[AM05] trigonal CsScGeBr6 (P312) (remark: doubtful): hole eff. mass (directional harmonic avg.) = 5.832 m_0
[r²SCAN+rVV10] tetragonal MgSn2GeO4 (I4mm) (remark: doubtful): hole eff. mass (directional harmonic avg.) = 1.404 m_0
[DFT-r2SCAN] monoclinic Pb6S5Te (C2/m) (remark: doubtful): hole eff. mass (directional harmonic avg.) = 0.147 m_0
[r²SCAN+D4] tetragonal ordered LiAl0.5In0.5Se2 (I-4): hole eff. mass (directional harmonic avg.) = 0.663 m_0
[PBEsol+D3(BJ)] tetragonal ordered CdS0.4Te0.6 (I-4m2): hole eff. mass (directional harmonic avg.) = 0.171 m_0
[DFT-PBEsol] trigonal Ba3ZrSn2O9 (P-3m1) (remark: doubtful): hole eff. mass (directional harmonic avg.) = 1.112 m_0
[vdW-DF2] Ruddlesden-Popper Rb3Cd2Cl7 (remark: doubtful): hole eff. mass (directional harmonic avg.) = 2.162 m_0
[DFT-PBEsol] RbK2LuBr6 (R3) (remark: doubtful): hole eff. mass (directional harmonic avg.) = 7.126 m_0
[mBEEF] trigonal Sn2Sb2Te5 (P-3m1): hole eff. mass (directional harmonic avg.) = 0.121 m_0
[vdW-DF-cx] monoclinic Mg6Te5S (Pm): hole eff. mass (directional harmonic avg.) = 0.525 m_0, excess enthalpy over a mechanical mixture of R3m MgS and R3m MgTe = 22.73 meV/atom
[DFT-PBEsol] orthorhombic Be2PN3 (Cmc21): hole eff. mass (directional harmonic avg.) = 0.967 m_0, isotropic shear modulus μ (Hill approximation) = 182.3 GPa, VRH-averaged elastic modulus E = 431.0 GPa, Poisson's ratio from the Hill-averaged bulk and shear moduli = 0.182, v_L (polycrystal) = 12.05 km s⁻¹
[MN15-L] GaAl2PAs2 (I-4m2): hole eff. mass (directional harmonic avg.) = 0.307 m_0
[r²SCAN+D3(BJ)] hexagonal ordered W0.25Mo0.75S2 (P-6m2): hole eff. mass (directional harmonic avg.) = 0.748 m_0
[vdW-DF-cx] monoclinic BaSrHf3O8 (Cm) (remark: doubtful): hole eff. mass (directional harmonic avg.) = 3.395 m_0
[vdW-DF2] hexagonal SnZnSe2 (P63mc): hole eff. mass (directional harmonic avg.) = 0.530 m_0
[AM05] rhombohedral Cs2SN2 (R-3m): hole eff. mass (directional harmonic avg.) = 1.879 m_0, isotropic shear modulus μ (Hill approximation) = 9.64 GPa, VRH-averaged elastic modulus E = 24.32 GPa, elastic stiffness coefficient c11 = 29.18 GPa, elastic stiffness coefficient c12 = 11.77 GPa
[PBEsol+U] triclinic Ca2Sb2O7 (P-1): hole eff. mass (directional harmonic avg.) = 3.999 m_0
[HISS] CaCoS2O8 (C2/m) (remark: doubtful): hole eff. mass (directional harmonic avg.) = 5.667 m_0
[DFT-PBEsol] trigonal BaInBi (P3m1): hole eff. mass (directional harmonic avg.) = 0.288 m_0, isotropic shear modulus μ (Hill approximation) = 14.26 GPa, VRH-averaged elastic modulus E = 37.09 GPa, elastic stiffness coefficient c11 = 59.63 GPa, elastic stiffness coefficient c12 = 22.12 GPa
[DFT (LDA)] monoclinic Sr5AsP7 (Cm): hole eff. mass (directional harmonic avg.) = 0.603 m_0
[DFT-r2SCAN] Ba2CaPb3S6 (C2/m): hole eff. mass (directional harmonic avg.) = 0.421 m_0, highest zone-center phonon frequency of the computed cell = 245.6 cm^-1, excess enthalpy over a mechanical mixture of R-3m CaPbS2 and R-3m BaPbS2 = 11.16 meV/atom
[DFT-HSE06] triclinic ordered In0.5Ga1.5S2Te (P1): hole eff. mass (directional harmonic avg.) = 0.583 m_0, isotropic shear modulus μ (Hill approximation) = 16.96 GPa, VRH-averaged elastic modulus E = 41.80 GPa, highest zone-center phonon frequency of the computed cell = 387.2 cm^-1, excess enthalpy over a mechanical mixture of Cc Ga2S2Te and Cc In2S2Te = -2.737 meV/atom, Poisson's ratio from the Hill-averaged bulk and shear moduli = 0.232
[DFT-PBEsol] MgCdZn2O4 (R3m): hole eff. mass (directional harmonic avg.) = 0.527 m_0, isotropic shear modulus μ (Hill approximation) = 30.82 GPa, VRH-averaged elastic modulus E = 85.40 GPa, elastic stiffness coefficient c11 = 175.0 GPa, elastic stiffness coefficient c12 = 95.31 GPa
[HSE06+D3(BJ)] monoclinic SnBr2I2 (C2/c) (remark: doubtful): hole eff. mass (directional harmonic avg.) = 1.825 m_0
[DFT-r2SCAN] Ag2BiGaTe4 (I-4): hole eff. mass (directional harmonic avg.) = 0.492 m_0
[DFT-r2SCAN] monoclinic Ba2ZnO2Cl2 (C2/m) (remark: doubtful): hole eff. mass (directional harmonic avg.) = 2.447 m_0
[optB88-vdW] orthorhombic Au3PS4 (Pmn21): hole eff. mass (directional harmonic avg.) = 2.087 m_0
[DFT-PBEsol] cubic ordered Mg0.5Cd0.5Al2O4 (F-43m) (remark: doubtful): hole eff. mass (directional harmonic avg.) = 1.067 m_0
[DFT-PBEsol] rhombohedral HgGa4P4Se (R3m): hole eff. mass (directional harmonic avg.) = 0.237 m_0
[DFT-r2SCAN] tetragonal Ga2CS (P-4m2): hole eff. mass (directional harmonic avg.) = 0.333 m_0
[DFT-PBEsol] monoclinic ordered Sr2Zn0.5Cd0.5PAs (Pm): hole eff. mass (directional harmonic avg.) = 0.122 m_0, isotropic shear modulus μ (Hill approximation) = 16.48 GPa, VRH-averaged elastic modulus E = 43.15 GPa, highest zone-center phonon frequency of the computed cell = 345.3 cm^-1, Poisson's ratio from the Hill-averaged bulk and shear moduli = 0.309, v_L (polycrystal) = 3.675 km s⁻¹
[DFT-PBEsol] tetragonal CsRb2ReO4 (I-4): hole eff. mass (directional harmonic avg.) = 3.398 m_0, isotropic shear modulus μ (Hill approximation) = 11.88 GPa, VRH-averaged elastic modulus E = 31.36 GPa, elastic stiffness coefficient c11 = 66.71 GPa, elastic stiffness coefficient c12 = 25.13 GPa